Compound & Symmetry & Case & Theory & Remark & Result \\
\hline
Cu & Fm-3m & step along [1-10] on the (110) surface, unreconstructed, one layer high, from the vicinal (7 7 -1) surface with terraces 12.5 Å wide, mean over the Cu atoms with 7 neighbours within 3.03 Å & DFT-PBEsol & - & outward displacement from the bulk site (normal to the vicinal surface) -0.11 Å; mean change in its bond lengths from the bulk -1.8 %; centre of its occupied d states (relative to the Fermi level) -2.40 eV \\
amorphous InGaZnO4 of low density (5.24 g/cm³) & - & O atom (bonded to 2 Ga and 1 Zn; 3.14 Å from the defect) at an O vacancy holding one H (charge -1; as H on metal; the missing O was bonded to 2 In, 1 Ga and 1 Zn; nearest metals Zn at 1.8 Å, Ga at 1.9 Å, In at 2.0 Å, In at 2.6 Å and In at 3.8 Å) & DFT (r2SCAN) & such values missed their lab check; a learned potential made the glass; it may ionize in a larger cell; metals trap two of the electrons, and in HSE06 such forms are almost never as stable as charge +1 & quadrupole coupling C_Q of ¹⁷O 4.94 MHz; field-gradient asymmetry η 0.39 \\
amorphous In-Ga mixed oxide with a molar In-to-Ga ratio of 3:1 & - & In atom (bonded to 6 O at 2.13 to 2.26 Å), defect-free, quenched sample 2 & HSE06 on r2SCAN geometries & such values missed their lab check, which had only other elements; a learned potential made the glass & quadrupole coupling C_Q of ¹¹⁵In -184 MHz \\
substitutional I at a top-layer Si site of the Si-terminated tetragonal WSi₂(112) surface & - & I relaxes off the site & rev-vdW-DF2 & - & height of I above the clean surface's top atoms 1.37 Å; displacement of I from the lattice site 1.78 Å; distance from I to the nearest W 2.80 Å; Bader charge of I -0.38 e; largest displacement of a host atom 0.31 Å \\
a-Si₃N₄ surface at coverages of 4.3 nm⁻² for NH₂ and 4.3 nm⁻² for NH & - & etch step (*N)2(*NH)Si(NH2) + HF(g) → (*N)2SiF(NH2)···*NH2 (HF adding across the Si-N back bond (to *NH)), at the Si that starts bonded to N at 1.71, N at 1.71, N at 1.81 and N at 1.85 Å, 1.16 nm² cell & HSE06-D3(BJ)//r2SCAN+rVV10 & r2SCAN+rVV10 missed its lab check on barriers; a lower path may exist; its edge-sharing tetrahedra may be unusually reactive; one patch of a glass that a learned potential made; one site of one small amorphous model; the surface is metastable, as it has a lower form & activation barrier (from the adsorbed state) 1.74 eV; transition-state energy (relative to the separated reactants) 0.84 eV \\
elementary step MoO(HCl)N* → MoON* + HCl* on the Mo/N termination of β-Mo₂N(001) & - & - & optB88-vdW//rev-vdW-DF2 & this method puts whole depositions too far uphill & reaction energy (each species adsorbed separately) 0.10 eV \\
the reaction Ni(dmap)2* → Ni(CH3N(CH3)CHCH(CH3)O)(dmap)* + H* on Ni/Si-terminated NiSi(111) & - & dmap: 1-dimethylamino-2-propoxide & rev-vdW-DF2 & the surface itself rearranges; DFT didn't follow the whole path & C-H distance in the transition state (breaking bond) 1.65 Å; magnitude of the transition state's imaginary frequency (rigid slab) 857 cm-1; net Bader charge on the adsorbate in the transition state -1.39 e; zero-point correction to the forward barrier -0.15 eV \\
bixbyite In₂O₃ & Ia3̄, No. 206 & copper at the indium position (CuIn), on the In site with 6 O neighbours at a mean 2.18 Å, net spin 2 μB at charge 0 and 1 μB at charge -1, in a metastable form at charge -1 & DD-r2SCAN & the host also self-traps holes; such barriers missed their lab check, and real ones can be far lower & Marcus capture barrier (hole capture at charge -1) 0.37 eV \\
a free-standing (100) film of 6 cation layers cut from monoclinic (P21/c) ZrO2 & - & with 3 H2O taken up on each face per 28 Å² cell & LDA on r2SCAN+rVV10 geometries & the same calculation in r2SCAN+rVV10 missed its lab check & surface energy (mean of both faces, relative to the crystal and free H2O at 0 K) -0.9 J/m²; energy change from the bare film (per H2O taken up, negative if favorable) -1.584 eV \\
gaseous TiBr & - & name: titanium monobromide & r2SCAN-D4//ωB97X-D3(BJ) & not checked against measurements; an electronic state is unsure & adiabatic ionization energy 7.04 eV \\
near-interface Si dangling bond backed by three Si, Al₂O₃ on Si(001) & - & 0.9 Å into the Si from interface 1, the upper (001) face of Si against Al2O3, total charge 0, reaction: Si• + NH3 → Si-NH2 + H & r2SCAN + harmonic transition-state theory & one path at one site in one model; the bonds that change differ from those named; the released atom ends up bonded, not free; only H's modes are counted; no tunnelling; not checked against measurements & kinetic isotope effect on the forward rate, hydrogen over deuterium (at 125 °C) 7.2; kinetic isotope effect on the forward rate, hydrogen over deuterium (at 400 °C) 3.1 \\
gaseous MgCpBr⁺ & - & doublet, cation of: bromo(cyclopentadienyl)magnesium & ωB97X-D3(BJ) & - & zero-point energy 2.234 eV \\
In-Ga-Zn oxide (amorphous, 1:3:6 metal atomic ratio) & - & O atom (bonded to 1 In and 3 Zn at 1.90 to 2.18 Å), defect-free, quenched sample 3 & LAK on r2SCAN geometries & such values missed their lab check; a learned potential made the glass & quadrupole coupling C_Q of ¹⁷O 2.83 MHz \\
the reaction Mo((CH3)3CN)2(N(CH3)2)2* + O* → Mo(CH3C(CH2)(CH3)N)((CH3)3CN)(N(CH3)2)2* + OH* on Mo(110) & - & - & optB88-vdW//rev-vdW-DF2 & this method puts whole depositions too far uphill & reaction energy (each species adsorbed separately) 0.87 eV \\
bilayer model 2 of a-SiO₂ on top of a-InGaZnO₄ & - & O atom (bonded to 1 Si at 1.65 Å and 2 In at 2.14 to 2.17 Å; 0.4 Å into the amorphous SiO2 from the interface) in a stack & hybrid DFT (HSE06) & one small model of the interface & intrinsic-atomic-orbital (IAO) charge of O (ground state) -0.87 e \\
In substituting for Ti in amorphous TiN & - & mean over sites & PBEsol on r2SCAN geometries & not checked against measurements; a learned potential made the glass; some hops end in hardly any well; sites were chosen for an easy hop of the host's atom & barrier to hop into a neighbouring Ti vacancy 0.46 eV; activation energy of the vacancy hop relative to Ti's own (barrier difference less binding) -1.13 eV \\
reaction CF₂BrCF₂Br⁺(g) → CF₂BrCF₂⁺(g) + Br(g) & - & parent molecule: 1,2-dibromotetrafluoroethane & ωB97M-V//ωB97X-D3(BJ) & not checked against measurements & dissociation energy at 0 K 0.98 eV \\
In-Ga-Zn oxide (amorphous, 4:2:3 metal atomic ratio) & - & O atom (neighbours Zn at 2.02 Å (which has 4 O), Zn at 2.05 Å (4 O), Zn at 2.11 Å (4 O), In at 2.13 Å (5 O); 2.62 Å from the defect) at an O vacancy (charge 0; the missing O was bonded to 2 In, 1 Ga and 1 Zn; nearest metals In at 1.7 Å, Zn at 1.9 Å, In at 2.5 Å, Ga at 2.6 Å and Zn at 3.5 Å), 1 eV broadening, energy scale calibrated to ZnO's measured peak & r2SCAN with half a core hole & not checked against measurements; a learned potential made the glass; it may ionize in a larger cell & peak cross-section of the O K-edge absorption (1st of 2 peaks) 1.17 Mb; peak cross-section of the O K-edge absorption (2nd of 2 peaks) 0.89 Mb \\
Gd/Nb co-doped orthorhombic Pbcn HfO₂ with 6.25% Gd and 6.25% Nb on the cation sites & - & stress-free, one quasi-random Hf28Gd2Nb2O64 cell & HSE06 on r2SCAN+rVV10 geometries & not checked against measurements; 4f levels left out & computed band gap (counting any defect levels) 5.2 eV \\
Pt at the Cu/TiN coincidence phase boundary with (111) planes facing each other and N-terminated TiN & - & one solute atom per 0.66 nm², matched at 4:3 surface cells, rotated by 30°, TiN strained by -2.4% and -2.4% & RPBE & not checked against measurements; an idealized interface, with no sites tried inside the TiN & segregation energy from a substitutional site in bulk Cu (negative if bound) (most stable site) -0.02 eV \\
reactant complex of the gas-phase reaction Ru(cymene) + Si(OH)(NH2)3 → RuH(OSi(NH2)3)(cymene) & - & triplet; second reactant: a molecular model of a silanol on nitride; surface modeled: silicon nitride; cymene: p-cymene & r2SCAN-D4//ωB97X-D3(BJ) (ωB97X-V for some structures) & not checked against measurements & enthalpy at 298 K relative to the separated reactants -131.6 kJ/mol \\
gas-phase ligand exchange SiH(N(CH3)2)3 + AlH3 → SiH2(N(CH3)2)2 + AlH2(N(CH3)2) & - & - & PW6B95-D3(BJ)//ωB97X-D3(BJ) & not checked against measurements & reaction enthalpy at 298 K -30.8 kJ/mol \\
a-SiCN:H (39 at.% H, Si₃₆N₂₂C₂₈H₅₄) & - & reaction Si-C + H2O → Si-OH + H-C of one molecule with one Si-C bond, at one 1.85 Å bond picked as typical, with the attacked Si bonded to 1 H, 1 N and 2 C, and the leaving C to 1 H and 3 Si at angles of 106°, 110° and 116° to the bond & PBE0-D3(BJ) on r2SCAN+rVV10 geometries & the same calculation in r2SCAN+rVV10 missed its lab check on reaction energies; the glass is a bond-switching model & reaction energy (from the free gas and the empty glass, negative if favourable) 0.49 eV \\
In-Ga-Zn oxide (amorphous, 5:1:6 metal atomic ratio) & - & O atom (bonded to 3 In and 1 Zn; 3.03 Å from the defect) at interstitial H (charge -1; as H on metal; nearest metals In at 1.9 Å, Zn at 1.9 Å, Zn at 3.0 Å, In at 3.1 Å and In at 3.3 Å) & DFT (r2SCAN) & such values missed their lab check; a learned potential made the glass; usually not the lowest form at this charge & quadrupole coupling C_Q of ¹⁷O -3.78 MHz; field-gradient asymmetry η 0.57 \\
Al adatom on Al-terminated fluorite AuAl2(111) & - & ideal cut, lowest-energy termination & r2SCAN + transition-state theory with r2SCAN vibrations & this method missed its lab check on pure metals' adatoms; this ideal face wouldn't be stable in equilibrium & log10 of the defect's own diffusion coefficient in cm²/s at 300 °C -9.1 \\
OH/H-terminated Si₀.₅Ge₀.₅(100) (OH on Si and H on Ge of each dimer, alternating sides along the row) & - & C atom (in CO2; bonded to 2 O, and to Ge of the surface) of reacted CO2 (inserted into a surface Ge-Si bond), coverage 0.82 per nm² & r2SCAN on r2SCAN+rVV10 geometries & one random arrangement of the alloy; other products may be lower & Bader charge of C (ground state) 1.32 e \\
gas-phase ligand exchange Rh(cod)Cp + Al(CH3)3 → Rh(CH3)(cod) + Al(CH3)2Cp & - & cod: 1,5-cyclooctadiene & transition-state theory with Eckart tunneling on PBE0-D3(BJ)//ωB97X-D3(BJ) & not checked against measurements & log10 of the rate constant in cm³ molecule⁻¹ s⁻¹ (100 °C, high-pressure limit) -29.0; log10 of the rate constant in cm³ molecule⁻¹ s⁻¹ (200 °C, high-pressure limit) -24.6; log10 of the rate constant in cm³ molecule⁻¹ s⁻¹ (300 °C, high-pressure limit) -22.3; log10 of the rate constant in cm³ molecule⁻¹ s⁻¹ (400 °C, high-pressure limit) -21.2 \\
gas-phase dissociation Ta(NtBu)(NEt2)3 → Ta(NtBu)(NEt2)2 + NEt2 & - & - & PBE0-D3(BJ)//ωB97X-D3(BJ) & not checked against measurements & bond dissociation energy at 0 K 3.86 eV \\
atomic Cl adsorbed on Co(0001) & - & - & rev-vdW-DF2 & - & zero-point energy change on adsorption 0.03 eV; net Bader charge on the adsorbate -0.50 e; work function change on adsorption (one adsorbate per 0.85 nm²) -0.04 eV; highest harmonic wavenumber of the adsorbate 235 cm-1 \\
Os₂B₃ & P6₃/mmc, No. 194 & r2SCAN structure & HSE06 + Boltzmann transport with a constant relaxation time & the same calculation in r2SCAN missed its lab check on Hall coefficients for a constant mean free path & ordinary weak-field Hall coefficient at 295 K (negative if electron-like) (field along a) 3.65 ×10⁻¹⁰ m³/C; ordinary weak-field Hall coefficient at 295 K (negative if electron-like) (field along c) -0.865 ×10⁻¹⁰ m³/C; ordinary weak-field Hall coefficient at 295 K (negative if electron-like) (averaged over directions) 2.15 ×10⁻¹⁰ m³/C \\
the aqueous cleavage of the Si-Si bond of SiH(SiH3)F-SiH3 (a cluster model of silicon) by OH⁻ & - & 3 further explicit waters, etchant at 1 mol/L, associative path & ωB97M-V/C-PCM//B3LYP-D4 & this method missed its lab check; in ωB97M-V/SMD it lies below a neighboring minimum, so is no barrier from that side & Gibbs energy of the first transition state relative to the separated reactants (Si-O forms and 2 H transfers, 25 °C) 29.7 kJ/mol; Gibbs energy of the third transition state relative to the separated reactants (H transfer, 25 °C) -14.2 kJ/mol \\
gaseous Li(OtBu) & - & - & PBE0-D3(BJ) & - & Li-O distance (centre to ligand) 1.584 Å; intrinsic atomic orbital charge on the central Li 0.93 e; Bader charge on the central Li 0.91 e \\